{"compound": "EuCdSn", "space_group": "P63mc", "method": "GGA-PBEsol", "spin polarisation near the Fermi level [%]": 93.51, "largest spin moment on one atom [μB]": 6.860}
{"compound": "CaCo₄P₂", "space_group": "#136", "system": "neutral V_Co, 28-atom host supercell", "method": "r²SCAN", "remark": "doubtful", "spin polarisation near the Fermi level [%]": -19.97, "largest spin moment on one atom [μB]": 1.546}
{"compound": "MnPd₁₂Au₃", "space_group": "#123", "system": "neutral Pd_Au (site 1 of 2), 32-atom host supercell", "method": "GGA-PBEsol", "remark": "doubtful", "spin polarisation near the Fermi level [%]": 3.84, "net spin moment of the cell [μB]": 9.526}
{"compound": "PtPd₃In₄", "space_group": "#146", "system": "Co_Pd, 1 out of 12", "method": "HSE12s", "spin polarisation near the Fermi level [%]": -3.29, "net spin moment of the cell [μB]": 1.985, "largest spin moment on one atom [μB]": 2.007}
{"compound": "NiAgCu2", "space_group": "R3m", "system": "(11-20) surface, 3.9 Å film", "method": "r²SCAN", "remark": "doubtful", "spin polarisation near the Fermi level [%]": -51.07}
{"compound": "Co₃Al", "space_group": "#139", "method": "GGA-PBEsol", "spin polarisation near the Fermi level [%]": -63.57, "shear modulus (Hill average) [GPa]": 74.35, "Young's modulus (Hill average) [GPa]": 198.9, "largest spin moment on one atom [μB]": 1.706, "Poisson's ratio (Hill average)": 0.337, "longitudinal speed of sound in a polycrystal [km/s]": 6.269}
{"compound": "Sr2CoAuN", "space_group": "P4/mmm", "system": "neutral Co vacancy, 30-atom cell", "method": "r²SCAN", "remark": "doubtful", "spin polarisation near the Fermi level [%]": -4.64, "net spin moment of the cell [μB]": 1.53, "largest spin moment on one atom [μB]": 1.353}
{"compound": "LaMnRuC2", "space_group": "I-4m2", "system": "neutral Mn vacancy, 25-atom cell", "method": "r²SCAN", "spin polarisation near the Fermi level [%]": -5.73, "net spin moment of the cell [μB]": 5.175, "largest spin moment on one atom [μB]": 1.894}
{"compound": "L12 MnPt3", "space_group": "Pm-3m", "system": "Ni substituting for Mn, 1 in 8", "method": "HSE", "remark": "doubtful", "spin polarisation near the Fermi level [%]": 0.46, "net spin moment of the cell [μB]": 37.32}
{"compound": "Fe5Ni6Ge", "space_group": "Immm", "system": "(001) surface, 5.2 Å film", "method": "HSE", "remark": "doubtful", "spin polarisation near the Fermi level [%]": 20.52}
{"compound": "MnAu₅Cu₆", "space_group": "#71", "system": "(001) face, film thickness 5.9 Å", "method": "GGA-PBEsol", "remark": "doubtful", "spin polarisation near the Fermi level [%]": -5.35}
{"compound": "ZnV2O4", "space_group": "I41/amd", "system": "Mn substituting for V, 1 in 8", "method": "r²SCAN", "spin polarisation near the Fermi level [%]": -6.71, "net spin moment of the cell [μB]": 2.068, "largest spin moment on one atom [μB]": 3.464}